A Zn atom (neighbours O at 1.97, 2.03, 2.05 and 2.10 Å; H at 1.76 Å; nearest metal Ga at 3.12 Å; 1.76 Å from the defect) at interstitial H (charge 0; as H on metal; nearest metals Zn at 1.7 Å, Zn at 1.8 Å, In at 3.0 Å, Zn at 3.1 Å and Ga at 3.5 Å) in amorphous InGaZnO4 of low density (5.24 g/cm³) was studied in HSE06 on r²SCAN geometries (remark: a learned potential made the glass; the structure isn't a minimum in HSE06; this form is never the stable one in HSE06), where its integrated s spin density within the atom's PAW sphere equals -0.014 electrons, its spin-up minus spin-down p occupancy of the atom's PAW sphere equals -0.004 electrons and its d component of the site-projected spin magnetisation (PAW sphere) equals 0.068 electrons.
Within r2SCAN, InGaZnO4 in the R3m structure with 11.1% Ge occupancy of the Zn positions (dopant density 1.4×10²¹ cm⁻³) (crystalline, separate Ga and Zn layers, periodic dopants (q = 0), cell fixed to the undoped r2SCAN lattice) (remark: not checked against measurements) is found to have a mean stress-free linear lattice strain of 0.368 %, a c-axis lattice strain upon cell relaxation of 0.570 %, a relative change in lattice parameter perpendicular to c at zero stress of 0.266 %, a solute lattice expansion coefficient (linear strain per solute number density) of 2.70 Å³ and a calculated ΔEg from dopant-induced strain only of -0.048 eV.
the gas-phase reaction MoCp(allyl)(CO)2 + H2 → Mo(allyl)H(CO)2 + CpH was studied in ωB97M-V//PBE0-D3(BJ) (remark: not checked against measurements), where its reaction enthalpy ΔHr at T = 298 K equals 283.6 kJ mol⁻¹, its Gibbs free energy of reaction at 298 K and 1 bar equals 260 kJ mol⁻¹, its Gibbs free energy of reaction at 500 K and 1 bar equals 243 kJ mol⁻¹ and its Gibbs free energy of reaction at 700 K and 1 bar equals 227 kJ mol⁻¹.
the S_Ni substitutional defect at the (011) twin boundary in MnP-type NiSi (lowest-energy site, one solute atom per 0.66 nm²) was studied in r2SCAN, where its r_min(S–Ni) measured from the solute equals 2.18 Å, its r_min(S–Si) measured from the solute equals 2.19 Å, its QTAIM charge of the S solute equals -1.55 e and its Voronoi cell volume of the S solute equals 13.4 Å³.
the gas-phase reaction Si(tBu)F3 → SiHF3 + Me2C=CH2 was studied in CCSD(T)//PBE0-D3(BJ) (remark: not checked against measurements), where its ΔH‡_298K for a single step equals 354.2 kJ mol⁻¹.
Within harmonic transition-state theory on rev-vdW-DF2, the surface reaction CH3C(CH)C(CH2)CH3(ads) + O(ads) → CH3C(C)C(CH2)CH3(ads) + OH(ads) on Ru(10-15) (remark: this method missed its lab check on barriers) is found to have a base-10 logarithm of the per-site forward rate constant in s⁻¹ at 200 °C and unit coverages of 2.7, a base-10 logarithm of the per-site forward rate constant in s⁻¹ at 300 °C and unit coverages of 4.5, a base-10 logarithm of the per-site forward rate constant in s⁻¹ at 400 °C and unit coverages of 5.7 and a log₁₀(k_−1/s⁻¹), reverse step, per site with θ = 1 for each reacting adsorbate, T = 300 °C of 1.2.
Within HSE06, a Si atom (bonded to 4 Si at 2.39 to 2.55 Å; 0.8 Å from the defect's centre; 4.2 Å into the Si from the interface) at a Si vacancy (charge -1; spin moment 1 μB; 4.8 Å into the Si from the interface) in a stack of SiO2/Si(001) (model 3) (remark: one small model of the interface; atoms move off their sites) is found to have an IAO atomic charge of silicon in the electronic ground state of 0.09 e.
The reaction Hf(NMe2)4 → Hf(NMe2)3* + NMe2* (Hf(NMe2)4 = tetrakis(dimethylamido)hafnium) at a full inhibitor layer of butanethiol (bound by BuSH → C4H9S* + ½ H2; 5.6 per nm²), less one molecule per cell, on bare Cu(110) (1.08 nm² cell, gas at 10 Pa) was studied in transition-state theory on r²SCAN+rVV10 (remark: not checked against measurements; a surface atom is drawn up, over an unknown barrier; from a constrained structure, not a true saddle; the inhibitors move aside, over an unknown barrier; with estimated vibrations), where its log10 of the attempt frequency for reaction from the adsorbed state in s⁻¹ at 250 °C equals 9.9 and its log10 of the rate constant from the adsorbed state in s⁻¹ at 250 °C equals -24.8.
the gas-phase reaction Fe(CO)4(thf) → Fe(CO)3(thf) + CO (thf: tetrahydrofuran) was studied in a collision-limit estimate on ωB97M(2)//PBE0-D3(BJ) (remark: not checked against measurements; far from the other functionals; a ground state's spin is unsure), where its upper limit of log10 k∞ (k∞ in s⁻¹) at 200 °C equals -2.4, its upper limit of log10 k∞ (k∞ in s⁻¹) at 300 °C equals 1.5 and its upper limit of log10 k∞ (k∞ in s⁻¹) at 400 °C equals 4.1.
Within PBE0-D3(BJ)//ωB97X-D3(BJ), OH⁻ formation from GeCl(OH) by gas-phase DEA with loss of neutral GeCl (remark: not checked against measurements) is found to have a thermochemical onset at 0 K of 2.75 eV.
a free-standing (-201) nanosheet of β-Ga2O3 (C2/m) containing 6 layers of cations (indexed using lattice parameters 12.2, 3.0 and 5.8 Å, 2×1 simulation cell, 4 HF per 45 Å² added to each of the two surfaces) was studied in one-shot HSE06 on r²SCAN+rVV10 orbitals and geometries (remark: not checked against measurements; sensitive to the arrangement of H), where its ionization potential change ΔI compared with the bare slab (bulk valence band top to vacuum level, both faces averaged) equals -1.49 eV.
The point defect Rh_W in 2H-tungsten diselenide was studied in G0W0@r²SCAN + r²SCAN+rVV10 relaxation energies (remark: less sure for a partly filled d or f shell; a charge may not be stable; not converged with the cell's size; not checked against measurements), where its double acceptor level (−1/−2) above Ev equals 1.46 eV.
The point defect Pt_Si in diamond cubic silicon [No. 227] (charge -1, spin 1/2, about C1 symmetry, nucleus: Si with 1 Pt at 2.32 Å and 3 Si at 2.34 to 2.40 Å, 2.32 Å from the atom with the most spin) was studied in HSE06 (remark: not the lowest state that a search found; the ground state is unsure; rough, as it's sensitive to the k-mesh; the isotropic part lacks core polarization), where its ²⁹Si Fermi contact term equals -72.0 MHz and its axial spin-dipolar term b of the ²⁹Si A-tensor (A∥ = a_iso + 2b) equals -12.4 MHz.
A C atom (in CH3; bonded to 3 H, and to Al of the surface) of reacted InMe3 (split into C2H6In (on O) and CH3 (on Al)) on amorphous Al2O3 bearing 7.2 OH groups per square nanometer (coverage = 0.90/nm2) was studied in HSE06 ΔSCF on r²SCAN+rVV10 geometries (remark: not checked against measurements; one small patch, and a learned potential made the glass; the surface is metastable, as it has a lower form; other products may be lower), where its C 1s core-electron binding energy shift (ΔCEBE) from C attached to 3 H and one In in gaseous Me3In equals -1.48 eV.
Within r²SCAN+rVV10, a neutral In atom on Si's site in clean Si(001)-2×1, strained by −1.5% in its plane (2.29 nm² cell) (remark: this method missed its lab check; may include the trapping of the dopant's carrier) is found to have an E_seg, 9th → 1st (outermost) layer (negative if favorable) of -1.53 eV, an E_seg, 9th → 2nd layer (negative if favorable) of -0.97 eV, a segregation energy from the ninth to the third atomic layer (between the dimer rows), negative if favourable of -0.54 eV, a ΔE_seg (L9 → L3, sub-dimer-row site), <0 favourable of -1 eV, a ΔE(9→4) between dimer rows, negative when favorable of -0.37 eV and an E(layer 6) − E(layer 9) of -0.08 eV.
Within PBEsol, rock salt Al0.67Sc0.33N with Si on 18.8% of the cation sites and compensating vacancies on 6.25% of the cation sites (stress-free, one quasi-random Al20Sc16Si9N48 cell) (remark: not checked against measurements) is found to have a cell parameter a of 4.189 Å.
Ti(CH3)Cl3(ads) + AlCl2(ads) → Ti(CH3)Cl2(ads) + AlCl3(ads) on Al-terminated γ-TiAl(110) was studied in harmonic transition-state theory on RPBE//rev-vdW-DF2 (remark: may include the slab's own magnetism), where its log₁₀(k_−1/s⁻¹), reverse step, per site with θ = 1 for each reacting adsorbate, T = 300 °C equals 9.7.
Within HSE06, H interstitial near the Si(001) interface with HfO2 (2.2 Å into the amorphous HfO2 from interface 1, the upper (001) face of Si against HfO2, bonded to 1 O at charge +1, bonded to 1 Hf + 1 Si at charge -1) (remark: one site in one model; shallow levels aren't counted) is found to have a thermodynamically stable charge state across the entire band gap of Si of 1 e.
antipolar orthorhombic (Pbca) Hf0.5Zr0.5O2 with La on 6.25% of the cation sites, Sc on 6.25% of the cation sites and compensating vacancies on 3.12% of the O sites (stress-free, one quasi-random Hf14Zr14La2Sc2O62 cell) was studied in r²SCAN+rVV10 (remark: not checked against measurements), where its calculated band gap (counting any defect levels) equals 4.08 eV.
Within r²SCAN-D4//ωB97X-D3(BJ), the gas-phase dissociative ionization e⁻ + AlMe2(Me-amd) → AlMe2⁺ + Me-amd + 2 e⁻ (Me-amd: N,N'-dimethylacetamidinato) (remark: not checked against measurements) is found to have a thermochemical onset at 0 K of 11.14 eV.
Within r2SCAN, a Zn atom (neighbours O at 1.88, 1.91, 1.94 and 2.12 Å; nearest metal Ga at 2.88 Å; 2.39 Å from the defect) at interstitial H (charge +1; as a hydroxyl; nearest metals Zn at 2.4 Å, Zn at 2.4 Å, In at 2.7 Å, In at 2.8 Å and In at 2.8 Å) in amorphous In-Ga-Zn-O (In:Ga:Zn = 2:1:3) (remark: not checked against measurements; a learned potential made the glass; without the cell's charged background, about 0.2 eV higher per unit of positive charge; with the core hole its sign may differ) is found to have a Zn 1s binding energy shift in the initial-state approximation, relative to the Zn mean in the pristine film of 0.15 eV and an initial-state contribution to the Zn 1s binding energy shift, referenced to the same atom with no defect present of 0.48 eV.
the gas-phase dissociative electron attachment e⁻ + SiMeF2 → SiMeF + F⁻ was studied in ωB97M-V//ωB97X-D3(BJ) (remark: not checked against measurements), where its thermochemical onset at 0 K equals 1.68 eV.
the reaction Rh(acac)(cod)* → Rh(cod)* + acac* on Rh(111) precovered with 3.8 NH per nm² (1.57 nm² cell, acac: acetylacetonate, cod: 1,5-cyclooctadiene) was studied in r²SCAN+rVV10//rev-vdW-DF2 (remark: the same calculation in rev-vdW-DF2 missed its lab check on clean surfaces' barriers; any barrier to entering the layer is left out; DFT didn't follow the whole path; the slab's lower magnetic state isn't used), where its transition-state energy referenced to the vapor-phase reactant equals -2.18 eV.
the reaction Mo(PF3)6(g) + 2/3 Si3H8(g) → MoSi2(s) + 6 PF3(g) + 8/3 H2(g) was studied in ωB97M-V with measured sublimation enthalpies and rev-vdW-DF2's formation energy of the solid (remark: this method missed its lab check), where its ΔH_rxn(298 K) equals 0.30 eV.